Computed values

Calculations on Ni2TeSe (P-6m2, No. 187) with DFT-r2SCAN yield a magnetic moment per atom of 0.00 μB per atom.
With DFT-r2SCAN, we obtain for GdWB2 (C2/m) a largest local moment of 7.02 μB, a spontaneous magnetization of 1.55 T, an abs((N_↑ − N_↓)/(N_↑ + N_↓)) at EF of 8 % and a magnetic energy difference ΔE = E_other − EFM (lowest-energy other order) of 2 meV per magnetic atom.